DFT results

[r2SCAN] La4 N7 Ni1 Ti2 [Immm]: shear modulus μ = 61 GPa, elastic modulus (E) = 159 GPa